First-principles data

With HSE, we obtain for a vacancy of In next to interstitial H in InGaZnO4 [P2/m] (with its cations ordered, in its lowest form at each charge) (remark: not checked against measurements) a relaxation volume of the defect with charge -1, electron chemical potential at the VBM of 1.4 Å3 and a defect relaxation volume in charge state -1 at E_F = E_CBM of -2.3 Å3.
With RPBE, we obtain for an In dopant on a Ti site in rock-salt titanium monocarbide [Fm-3m, no. 225] (remark: not checked against measurements) an Ω_rel of 7.9 Å3, a rate of change of formation energy with (001) in-plane biaxial tensile strain of -178 meV/% and a dE_f/dε (uniaxial stress ∥ [100], tensile ε > 0) of -71 meV/%.